Computed values

Formula	Space group	System	Theory	Volume [Å³ per atom]
Ni2Al	Cmc2_1, No. 36	at 10 GPa	DFT-PBEsol	11.0